DFT results

r2SCAN predicts that BaIr2GaAs (space group I4mm) has a bare plasma frequency ω_pl of 3.00 eV, an rms Fermi velocity ⟨v_F²⟩^(1/2) of 5.96 ×10⁵ m/s, a resistivity–mean free path product (ρλ) of 33.2 ×10⁻¹⁶ Ω m², a smallest intraband plasma frequency of 2.59 eV, a plasma frequency along the direction where it is highest of 3.69 eV and a ρ_0λ along the best axis of 24.9 ×10⁻¹⁶ Ω m².
r2SCAN predicts that HfTiMnRh (space group F-43m) has a bare plasma frequency ω_pl of 2.44 eV, an rms Fermi velocity ⟨v_F²⟩^(1/2) of 3.96 ×10⁵ m/s and a resistivity–mean free path product (ρλ) of 35.4 ×10⁻¹⁶ Ω m².
r2SCAN+rVV10 gives Ba3Pd2As3 (space group Cmcm) a bare plasma frequency ω_pl of 1.96 eV, an rms Fermi velocity ⟨v_F²⟩^(1/2) of 3.91 ×10⁵ m/s, a resistivity–mean free path product (ρλ) of 53.5 ×10⁻¹⁶ Ω m², a smallest intraband plasma frequency of 0.47 eV, a plasma frequency along the direction where it is highest of 3.01 eV and a ρ_0λ along the best axis of 24.0 ×10⁻¹⁶ Ω m².
r2SCAN predicts that Cu4Au5Ga (space group P4/mmm) has a bare plasma frequency ω_pl of 7.75 eV, an rms Fermi velocity ⟨v_F²⟩^(1/2) of 10.8 ×10⁵ m/s, a resistivity–mean free path product (ρλ) of 9.19 ×10⁻¹⁶ Ω m², a smallest intraband plasma frequency of 7.47 eV, a plasma frequency along the direction where it is highest of 7.89 eV and a ρ_0λ along the best axis of 8.69 ×10⁻¹⁶ Ω m².
r2SCAN predicts that CmAtO5 (space group C2/c) has a bare plasma frequency ω_pl of 0.53 eV, an rms Fermi velocity ⟨v_F²⟩^(1/2) of 2.28 ×10⁵ m/s, a resistivity–mean free path product (ρλ) of 602 ×10⁻¹⁶ Ω m², a smallest intraband plasma frequency of 0.18 eV, a plasma frequency along the direction where it is highest of 0.87 eV and a ρ_0λ along the best axis of 253 ×10⁻¹⁶ Ω m².
r2SCAN gives YRh4Al8 (space group I4/mmm) a bare plasma frequency ω_pl of 3.87 eV, an rms Fermi velocity ⟨v_F²⟩^(1/2) of 4.52 ×10⁵ m/s, a resistivity–mean free path product (ρλ) of 17.0 ×10⁻¹⁶ Ω m², a smallest intraband plasma frequency of 3.56 eV, a plasma frequency along the direction where it is highest of 4.02 eV and a ρ_0λ along the best axis of 15.9 ×10⁻¹⁶ Ω m².
r2SCAN gives Y3Pd4In4 (space group Immm) a bare plasma frequency ω_pl of 3.90 eV, an rms Fermi velocity ⟨v_F²⟩^(1/2) of 4.58 ×10⁵ m/s, a resistivity–mean free path product (ρλ) of 16.5 ×10⁻¹⁶ Ω m², a smallest intraband plasma frequency of 3.24 eV, a plasma frequency along the direction where it is highest of 4.86 eV and a ρ_0λ along the best axis of 10.5 ×10⁻¹⁶ Ω m².
r2SCAN gives Ba3Zn2Ga3 (space group Cmcm) a bare plasma frequency ω_pl of 2.74 eV, an rms Fermi velocity ⟨v_F²⟩^(1/2) of 3.84 ×10⁵ m/s, a resistivity–mean free path product (ρλ) of 27.2 ×10⁻¹⁶ Ω m², a smallest intraband plasma frequency of 1.92 eV, a plasma frequency along the direction where it is highest of 3.51 eV and a ρ_0λ along the best axis of 17.7 ×10⁻¹⁶ Ω m².
r2SCAN predicts that Ca2AuGe3 (space group Fmmm) has a bare plasma frequency ω_pl of 2.03 eV, an rms Fermi velocity ⟨v_F²⟩^(1/2) of 5.32 ×10⁵ m/s, a resistivity–mean free path product (ρλ) of 65.1 ×10⁻¹⁶ Ω m², a smallest intraband plasma frequency of 1.67 eV, a plasma frequency along the direction where it is highest of 2.32 eV and a ρ_0λ along the best axis of 51.3 ×10⁻¹⁶ Ω m².
r2SCAN predicts that Zr4MoZn3 (space group P4/mmm) has a bare plasma frequency ω_pl of 3.43 eV, an rms Fermi velocity ⟨v_F²⟩^(1/2) of 3.73 ×10⁵ m/s, a resistivity–mean free path product (ρλ) of 16.3 ×10⁻¹⁶ Ω m², a smallest intraband plasma frequency of 2.64 eV, a plasma frequency along the direction where it is highest of 3.77 eV and a ρ_0λ along the best axis of 14.0 ×10⁻¹⁶ Ω m².
r2SCAN predicts that Th2Pd (space group I4/mcm) has a bare plasma frequency ω_pl of 3.86 eV, an rms Fermi velocity ⟨v_F²⟩^(1/2) of 3.97 ×10⁵ m/s, a resistivity–mean free path product (ρλ) of 14.2 ×10⁻¹⁶ Ω m², a smallest intraband plasma frequency of 3.85 eV, a plasma frequency along the direction where it is highest of 3.86 eV and a ρ_0λ along the best axis of 14.1 ×10⁻¹⁶ Ω m².
r2SCAN predicts that SrPt2P (space group P6222) has a bare plasma frequency ω_pl of 2.58 eV, an rms Fermi velocity ⟨v_F²⟩^(1/2) of 3.46 ×10⁵ m/s, a resistivity–mean free path product (ρλ) of 27.8 ×10⁻¹⁶ Ω m², a smallest intraband plasma frequency of 2.46 eV, a plasma frequency along the direction where it is highest of 2.79 eV and a ρ_0λ along the best axis of 25.6 ×10⁻¹⁶ Ω m².